According to r2SCAN+rVV10, a single Ru adatom at a close-packed step of Ag(100) (remark: the adatom is metastable, as it's lower once it enters or rearranges the surface) has a distance to the closest Ag atom at the foot of the step of 2.68 Å, an atoms-in-molecules (Bader) charge at the step foot of 0.07 e and a Hirshfeld local magnetic moment magnitude at the bottom of the step of 2.34 Bohr magnetons.